Calculated properties

According to r²SCAN+rVV10, the reaction O-W(NtBu)2(NMe2)* + N2H4 → O-W(NtBu)2(NHNH2)* + HNMe2 (co-reactant's ligand exchange; following O-H* + W(NtBu)2(NMe2)2 → O-W(NtBu)2(NMe2)* + HNMe2; the grafted W is bonded to one O of the surface) on α-cristobalite SiO2(101) slab with 4.9 single Si–OH groups per square nanometer of surface (cell area 1.63 nm²) has a TS bond length of the new H-N bond of 1.33 Å, a TS bond length of the new W-N bond of 2.20 Å, a saddle-point distance R(N···H) of the bond broken in the reaction of 1.26 Å, a saddle-point distance R(W···N) of the bond broken in the reaction of 2.19 Å and a saddle-point imaginary-mode frequency (lower bound) of 1167 cm⁻¹.